DFT results

Crystal  Space group  System  Method  Remark  Result
Ti$_{2}$Sn$_{3}$  Cmce  r2SCAN structure, axes a < c < b  PBEsol + Boltzmann transport with a constant mean free path  the same calculation in r2SCAN missed its lab check; the mean Hall coefficient's sign depends on the scattering that is assumed; so anisotropic that a polycrystal's value can lie far from the mean  ordinary R$_{H}$ at 295 K (H ∥ a, low-field limit, negative if electron-like) 10.0 ×10⁻¹⁰ m³/C; ordinary R$_{H}$ (B ∥ b, B → 0, 295 K) 3.62 ×10⁻¹⁰ m³/C; low-field ordinary R$_{H}$ (295 K, H ∥ c) -3.79 ×10⁻¹⁰ m³/C; directional mean of the ordinary Hall coefficient for ω$_{cτ}$ ≪ 1 at 295 K (R$_{H}$ < 0 for electrons) 3.27 ×10⁻¹⁰ m³/C
anatase TiO2 with 1 Hf for Ti in 8 formula units  -  (001) film at -2% biaxial strain, space group P-4, the ideal anatase cell's axes a ≤ b  PBEsol on r2SCAN+rVV10 geometries  not checked against measurements  mean Born effective charge Z*$_{aa}$ of Ti 6.46 e; site-averaged b-axis Born effective charge of titanium 6.46 e; average c-axis Born charge of titanium 5.39 e; mean Born effective charge Z*$_{aa}$ of Hf 5.76 e; site-averaged b-axis Born effective charge of hafnium 5.76 e; average c-axis Born charge of hafnium 5.64 e
W/TaN/W trilayer of bcc W(110) and Ta-terminated rock-salt TaN(111), 7 atomic planes thick  -  listed from the bottom up, matched at 6:5:6 surface cells, strained by up to 1.3%, each crystal's close-packed rows turned from the last one's by 19° then 19°  PBEsol+SOC + Landauer transport  the same calculation in r2SCAN missed its lab check on sharp joins of pure metals; an idealized interface  resistance–area product (RA) 3.11 fΩ m²; average reflection probability R 69.9 %; areal Landauer conductance 0.2245 ×10¹⁵ S/m²
pristine W(110)  -  reaction [C5H4N]* + Ru(tmm)(CO)3 → [C5H4N]Ru(tmm)(CO)2* + CO (Ru(tmm)(CO)3 = tricarbonyl(trimethylenemethane)ruthenium) at a full inhibitor layer of pyridine (bound by pyridine → C5H4N* + ½ H2; 4.7 per nm²), 1.48 nm² cell, gas at 10 Pa  transition-state theory on optB88-vdW//r2SCAN+rVV10  not checked against measurements; from a constrained structure, not a true saddle; other bonds change too; with estimated vibrations  log10 of the rate constant from the adsorbed state in s⁻¹ at 250 °C -19.5
the aqueous oxidation of the Si-Si bond of Si(OH)3-SiH3 (a cluster model of silicon) by Br2  -  3 further explicit waters, etchant at 1 mol/L, one-step oxidation  ωB97M-V/C-PCM//B3LYP-D4  this method missed its lab check; a structure keeps a stray imaginary mode  Gibbs free energy of the reactant complex relative to the separated reactants at 25 °C 22.5 kJ mol⁻¹
reaction Ir(EtCp)(chd)(g) + 9/4 (CH3)3CNH2(g) → Ir(s) + 79/8 C2H4(g) + 9/4 HCN(g)  -  chd: 1,3-cyclohexadiene  ωB97M(2) with measured sublimation enthalpies  the same calculation in ωB97M-V missed its lab check  heat of reaction at 298 K (ΔH) 10.50 eV
gaseous GaMe2(NH3)  -  name: amminedimethylgallium  ωB97M-V without VV10//ωB97X-D3(BJ)  -  μ 4.32 D
an O vacancy with added 2 H near the interface of amorphous SiO2 on amorphous InGaZnO4  -  5.6 Å into the amorphous SiO2 from interface 1  TASK  one site in one model; one charge is only metastable; the passivant doesn't stay bonded at the defect; the same calculation in HSE06 missed its lab check  (+3/+2) charge transition level above the VBM of amorphous InGaZnO$_{4}$ -0.20 eV
non-crystalline HfO$_{2}$ with 6.7 surface OH groups per square nanometer  -  bis(cyclopentadienyl)dimethylhafnium adsorbed on a full inhibitor layer of trimethoxy(propyl)silane (bound by Si(nPr)(OMe)3 + H* → SiC5H13O2* + CH4O; 2.5 per nm²), less one molecule per cell,, 1.19 nm² cell, gas at 10 Pa  transition-state theory on r2SCAN+rVV10  not checked against measurements; one patch of a glass that a learned potential made; with estimated vibrations  log10(θ) at adsorption-desorption equilibrium for the intact molecule, 250 °C, reactions ignored -4.8
LiRh$_{2}$Ge  Fm$\bar{3}$m  -  DFT (r2SCAN)  -  unit-cell edge length a 5.860 angstrom
the reaction Ti(CH3)* + H* → Ti* + CH4* on Al-terminated Al3Ti(110)  -  -  RPBE//rev-vdW-DF2  this method puts whole depositions too far uphill  reaction energy for separately adsorbed reactants and products -0.26 eV
silyl-transfer reaction TiI4 + Si2H6 → Ti(SiH3)I3 + SiH3I in the gas phase  -  -  transition-state theory with Eckart tunneling on PBE0-D3(BJ)//ωB97X-D3(BJ)  not checked against measurements  log10(k$_{∞}$/cm³ molecule⁻¹ s⁻¹) at 100 °C -33.7; log10(k$_{∞}$/cm³ molecule⁻¹ s⁻¹) at 200 °C -29.6; log10(k$_{∞}$/cm³ molecule⁻¹ s⁻¹) at 300 °C -26.9; log10(k$_{∞}$/cm³ molecule⁻¹ s⁻¹) at 400 °C -24.9